DFT-PBEsol predicts that Co<sub>2</sub>PtAl<sub>4</sub> [R-3m, No. 166] has an atomic volume of 13.4 Å3/atom.